Within rev-vdW-DF2, the sublimation reaction 2 BeCl2(s) → Be2Cl4(g) (framework structure, space group I41/acd, 16 formula units per primitive cell) (remark: this method missed its lab check on differences between like compounds; probably too high, as the crystal has no thermal expansion or disorder) is found to have a Δ_subS at 298 K and 1 bar of 220 J/(mol K).

Within rev-vdW-DF2, the sublimation Ag2(thd)2(PEt3)2(s) → Ag2(thd)2(PEt3)2(g) (molecular crystal, space group P-1, 2 formula units per primitive cell) (remark: this method missed its lab check on differences between like compounds; probably too high, as the crystal has no thermal expansion or disorder; a very soft mode may overstate the entropy and pressure) is found to have a Δ_subS at 298 K and 1 bar of 311 J/(mol K).

Within rev-vdW-DF2, solid Pd(C7H5O2)2 (C7H5O2 has SMILES O=c1cccccc1[O-]) (molecular crystal, space group P21/c, 4 formula units per primitive cell) (remark: this method missed its lab check on differences between like compounds; probably too high, as the crystal has no thermal expansion or disorder) is found to have a Δ_subS at 298 K and 1 bar of 220 J/(mol K).

Within rev-vdW-DF2, solid Mn(C4H11NO)(acac)2 (C4H11NO has SMILES CN(C)CCO) (molecular crystal, space group P-1, 2 formula units per primitive cell) (remark: this method missed its lab check on differences between like compounds; probably too high, as the crystal has no thermal expansion or disorder) is found to have a Δ_subS at 298 K and 1 bar of 273 J/(mol K).